DFT results

## orthorhombic As2 Cs1 Hg4 Rb1 (space group Pmm2)
GGA-PBEsol results
lowest zone-center optical phonon frequency (negative if imaginary): 21.99 cm-1

## rhombohedral Nb2 Si3 Ti2 (space group R3̄m)
OFR2 results
density of states within about 0.2 eV of the Fermi energy: 0.490 states/eV per atom

## PtFe6Ni7 (space group P4/mmm)
GGA-PBEsol results
density ρ: 10.00 g/cm³
average nearest-neighbor distance: 2.483 angstrom
a: 2.518 angstrom
lattice constant c: 24.65 angstrom
mean distance between the platinum site and the 12 closest atoms: 2.600 angstrom

## rhombohedral Hg1 Mg3 S5 Zn1 (space group R3m)
DFT-LDA results
remark: doubtful: it includes the strain energy of another functional's geometry
ΔH_f: -1.2 eV per atom